When Cu substituting for Al at the Σ5 (210)[001] symmetric tilt grain boundary in NiAl with the CsCl structure (one solute atom per 0.73 nm²) is calculated with r2SCAN (remark: not checked against measurements), the segregation energy from a substitutional site in bulk NiAl (negative if bound) (most stable site) is -0.13 eV.